Calculated properties

Within PET-OMat-S (machine-learned potential), the (111) facet of Co (cobalt) (space group Fm-3m, cubic) (d_slab = 10.2 Å) is found to have a surface energy per unit area of 2.07 J/m^2. As measured, Co (Fm-3m) has a mean surface energy of 1.95 J/m² (solid at melting point).